Calculated properties

Compound & Space group & Functional & Result \\
\hline
orthorhombic Sr(AsF$_{3}$)(AsF$_{6}$)$_{2}$ & P2$_{1}$2$_{1}$2$_{1}$, No. 19 & r2SCAN shifted to the HSE06 gap & refractive index along the a axis at 589 nm 1.41; refractive index n along [010] at λ = 589 nm 1.41; RI at 589 nm (along c) 1.40 \\
monoclinic Cs$_{4}$GeTe$_{6}$ & P2$_{1}$/c, No. 14 & r2SCAN+rVV10 shifted to the HSE06 gap & refractive index at 589 nm for light polarized almost perpendicular to the bc plane 2.76; refractive index n along [010] at λ = 589 nm 3.15; refractive index at 5° from [001] at a wavelength of 589 nm 3.49 \\
trigonal HfVAt$_{6}$ & P-31m, No. 162 & r2SCAN+rVV10 shifted to the HSE06 gap & n$_{⊥c}$ (λ = 589 nm) 2.53; RI at 589 nm (along c) 3.15 \\
Cs2Hg3I8 & Cm & r2SCAN+rVV10 shifted to the HSE06 gap & refractive index n along [010] at λ = 589 nm 2.21; refractive index at 589 nm for light polarized at 17° to a 2.24; refractive index at 37° from [001] at a wavelength of 589 nm 2.36 \\
triclinic K$_{4}$MnO$_{4}$ & P-1, No. 2 & r2SCAN+U shifted to the HSE06 gap & refractive index at 44° from [001] at a wavelength of 589 nm 1.74; refractive index at 589 nm for light polarized at 14° to a 1.78; principal refractive index at 589 nm (31° from b) 1.85 \\
monoclinic Pb$_{2}$P$_{2}$S$_{6}$ & P2$_{1}$/c, No. 14 & r2SCAN shifted to the HSE06 gap & refractive index n along [010] at λ = 589 nm 2.83; refractive index at 589 nm for light polarized at 22° to a 2.85; refractive index at 12° from [001] at a wavelength of 589 nm 2.90 \\
triclinic CaLa$_{9}$Cr$_{5}$Ti$_{5}$O$_{30}$ & P1, No. 1 & r2SCAN+U shifted to the HSE06 gap & refractive index at 21° from [001] at a wavelength of 589 nm 1.88; refractive index at 589 nm for light polarized at 31° to a 2.06; principal refractive index at 589 nm (26° from b) 2.70 \\
triclinic C$_{18}$H$_{18}$N$_{4}$O$_{10}$S$_{2}$ & P-1, No. 2 & r2SCAN+rVV10 shifted to the HSE06 gap & principal refractive index at 589 nm (42° from b) 1.63; refractive index at 589 nm for light polarized at 32° to a 1.88; refractive index at 41° from [001] at a wavelength of 589 nm 2.01 \\
trigonal BaCa$_{2}$MgSi$_{2}$O$_{8}$ & P-3, No. 147 & r2SCAN shifted to the HSE06 gap & n$_{⊥c}$ (λ = 589 nm) 1.75; RI at 589 nm (along c) 1.78 \\
triclinic C$_{4}$H$_{14}$N$_{3}$O$_{12}$S$_{2}$Tb & P-1, No. 2 & r2SCAN+rVV10 shifted to the HSE06 gap & principal refractive index at 589 nm (10° from b) 1.64; refractive index at 589 nm for light polarized almost perpendicular to the bc plane 1.65; refractive index at 26° from [001] at a wavelength of 589 nm 1.67 \\
monoclinic Sn$_{2}$ClF$_{3}$ & P2$_{1}$/m, No. 11 & r2SCAN+rVV10 shifted to the HSE06 gap & refractive index at 589 nm for light polarized at 40° to a 1.93; refractive index n along [010] at λ = 589 nm 2.05; refractive index at 29° from [001] at a wavelength of 589 nm 2.06 \\
trigonal PbBiIO$_{6}$ & P312, No. 149 & r2SCAN shifted to the HSE06 gap & n$_{⊥c}$ (λ = 589 nm) 2.30; RI at 589 nm (along c) 2.14 \\